[r²SCAN] cubic NpN2 in Fm-3m, (331) face: E_vac − EF = 4.50 eV